Simulation summary

alpha-titanium
functional: r2SCAN meta-GGA
mean density of states in a window of roughly ±0.4 eV centred on E_F: 1.140 states/eV per atom

zinc silicate-V, Mn_Si center, 1/4 substitution
functional: r2SCAN meta-GGA
a-axis lattice constant: 5.752 Å
b-axis lattice constant: 11.73 Å
c: 8.339 Å
mean distance between the dopant and its 4 nearest neighbours: 1.793 Å
change in cell volume per atom: 1.663 %

SnAsSe3 (P63mc, #186), isolated sheet, 3 layers thick
functional: DFT-LDA
remark: doubtful
workfunction: 5.1 eV

cubic SrTiO3 (Pm-3m), Br substituting for O, 1 in 24
functional: r2SCAN meta-GGA
mean distance between the dopant and its 2 nearest neighbours: 2.332 Å
change in cell volume per atom: 4.837 %

Ir6Zn5Ge (Cmmm, #65)
functional: r2SCAN meta-GGA
volume: 14 Å3/atom

MnCoGa (I4mm), (110) surface, 6.3 Å film
functional: HSEsol
remark: doubtful: it includes the strain energy of another functional's geometry
specific surface energy: 1.7 J m⁻²

Cu2ZnGeTe4 (I-4, #82)
functional: r2SCAN meta-GGA
a-axis lattice constant: 6.029 Å
c: 11.97 Å

TiAuAl (F-43m, #216)
functional: EAM (force field)
elastic modulus C11: 79.38 GPa
elastic modulus C12: 86.86 GPa
elastic modulus C44: -12.34 GPa

Pt3Ni (11-20) (R-3m, #166), film thickness 8.2 Å
functional: r2SCAN meta-GGA
mean distance to the closest neighbouring atom: 2.570 Å
vertical distance between the film's topmost and bottommost nuclei: 6.668 Å
min. internuclear distance: 2.489 Å

Zr2Ta2WC5 (C2/m, #12), Ti_Zr center, 1/6 substitution
functional: TM
mean density of states in a window of roughly ±0.4 eV centred on E_F: 0.286 states/eV per atom

Pb4SnSTe4 (Cm, #8)
functional: HSE06 hybrid DFT
remark: doubtful
CBM effective mass: 0.14 m0

CaPS3 (R-3), neutral Ca interstitial, 40-atom cell
functional: rVV10
remark: doubtful: the moment doesn't fit the electron count, so bands are partly filled on this k-mesh
total magnetic moment per cell: 0.966 μ_B
highest spin magnetic moment among all atomic sites: 0.022 μ_B